Computed values

| crystal | case | functional | remark | result |
|---|---|---|---|---|
| HfSSe over HfSe2 (Se, Hf and S planes from the bottom up) under AbC AcB-to-AbC BaC sliding | sites lettered from the bottom, anions in capitals, strained to a common lattice | optB86b-vdW | not checked against measurements; sensitive to the choice of valence shells | interlayer binding energy per unit area for the AbC AcB stacking 21.34 meV/Å^2; sliding barrier out of AbC AcB stacking 14.26 meV per unit cell; energy barrier per unit area for interlayer sliding away from AbC AcB stacking 1.204 meV/Å^2; sliding barrier out of AbC BaC stacking 12.09 meV per unit cell; theoretical interlayer shear strength, sliding out of AbC AcB stacking 277 MPa |
| alpha-cristobalite SiO2 (101) surface carrying 4.9 × 10¹⁴ single silanols/cm² | band of the symmetric In-C stretch of CH3 bonded to In (one mode per cell) at the reacting site after the step Hf-O-H* + InMe3 → Hf-O-InMe2* + CH4 (earlier: HfCl4 binds at O-H and loses Cl as HCl, then H2O replaces the grafted group's Cl with OH, releasing HCl (three times)), 1.6 nm² cell | r²SCAN+rVV10 | not checked against measurements; the product may have lower forms | infrared intensity I⊥ (per cell, field perpendicular to the surface plane) 0.1 km/mol |